Computed values

| Compound | Case | Functional | Remark | ¹⁷O QCC (C_Q) [MHz] | Quadrupolar asymmetry parameter η_Q |
|---|---|---|---|---|---|
| amorphous InGaZnO4 (a-InGaZnO4) | O atom (bonded to 1 Ga and 2 Zn; 3.42 Å from the defect) at interstitial H (charge -1; as H on metal; nearest metals Zn at 1.7 Å, Ga at 1.7 Å, Zn at 2.7 Å, Ga at 3.2 Å and Ga at 3.2 Å) | r²SCAN | such values missed their lab check; a learned potential made the glass; usually not the lowest form at this charge | 5.40 | 0.34 |